Calculated properties

rhombohedral ordered Mg0.25Cd0.75S0.25Se0.75 (R3m), [1-100], [11-20] shear strain component = +3.6%
functional: MACE-MPA-0 (machine-learned potential)
ΔE vs. the undeformed cell: 1.954 meV atom⁻¹
shearing stress: 0.613 GPa

rhombohedral In6PAs4Sb (R3), ε_[1-100] = -0.5%, uniaxial
functional: DFT (PBE)
⟨ε⊥⟩: 0.146 %

rhombohedral Ta2Nb2C3Si (R3m), ε_[0001] = -0.75%, uniaxial
functional: DFT (LDA)
volume: 12.3 Å3/atom

monoclinic Sr3FeTa2O9 (C2)
functional: DFT (r2SCAN)
maximum site-projected spin moment: 3.650 μ_B

CaTiO2Te (P4/mmm)
functional: DFT (LDA)
volume: 17.0 Å3/atom

BiPTe2 (P3m1), on the lattice of BiAsTe2
functional: PBE+D3(BJ)
mean NN distance: 2.918 Å
avg. 1NN shell distance (P site): 2.864 Å

rhombohedral ordered Hf0.4Zr0.6O2 (R-3m), ε = -3% along [0001], all other strain components zero
functional: LAK
calculated VBM–CBM gap: 4.14 eV

trigonal ordered Mg0.5Zn0.5Se (P3m1), ε_[1-100] = -0.5%, uniaxial
functional: HSE06+SOC
calculated VBM–CBM gap: 2.49 eV

hexagonal ScCdSi (P-6m2)
functional: DFT (r2SCAN)
bulk modulus B0: 81 GPa

W2Ni (Fm-3m)
functional: DFT (PBEsol)
volume: 15.5 Å3/atom

Cu2FeSnSe4 (Fmm2), -1.6% biaxial strain in the (100) plane
functional: DFT (PBEsol)
DOS near EF (about ±0.4 eV): 0.418 states/eV per atom
maximum site-projected spin moment: 3.023 μ_B

monoclinic LiV2O4 (P21/m), ε_[001] = -4.5%, uniaxial
functional: DFT (PBE)
magnetic moment per atom: 0.43 μB per atom

Li2FeNiO4 (I-4m2), -1.6% biaxial strain in the (110) plane
functional: DFT (PBEsol)
unit-cell edge length a: 3.993 Å
lattice parameter c: 7.992 Å
mass density: 5.017 g/cc
mean NN distance: 1.906 Å
smallest first-neighbour distance of lithium: 1.999 Å
longest Li–neighbour distance in the first coordination sphere: 2.140 Å

rhombohedral Zr3Si3N8 (R3)
functional: DFT (PBEsol)
effective mass of electrons: 1.05 m0

Bi2SeTe2, sheet
functional: DFT (r2SCAN)
effective mass of electrons: 0.12 m0

monoclinic Li2SnCSiO7 (P21/m)
functional: DFT (PBEsol)
effective mass of electrons: 0.61 m0